WC predicts that Nb₅Mn (space group P4/mmm, #123) has a calculated band gap of 0.00 eV.
PBEsol gives Y3Ni3Mg2N2 (space group R-3m) a heat of formation of -0.40 eV atom⁻¹.
HSE06 gives scheelite-type BaWO4 (space group I41/a) (-2% biaxial strain in the (100) plane) a calculated minimum vertical band gap of 6.313 eV, a strain energy E_s of 3.811 meV per atom and a mean in-plane normal stress in the tension-positive convention of -1.602 GPa.
PBEsol predicts that RhNi3Cu4 (space group I4/mmm) (at 10 GPa) has a calculated band gap of 0.00 eV.
r2SCAN+SOC gives Sc₃UCo₆Ge₂ (space group P3m1, #156) ((0001) biaxial strain, ε = +3%) an average volume per atom of 14.4 A^3/atom.
MACE-MPA-0 (machine-learned potential) predicts that TiW₂Al₅ (space group P4/mmm, #123) (ε_[110] = +0.5%, uniaxial) has a strain energy E_s of 0.293 meV per atom and a σ (uniaxial, tension positive) of 1.249 GPa.
PBEsol gives Ba₆TiO₈ (space group Fm3̄m, #225) a min. optical phonon freq. at Γ (imag. as negative) of 11.80 cm^-1.
GW (G0W0@HSE06) gives Be2STe (space group I-42d) a calculated minimum vertical band gap of 3.536 eV.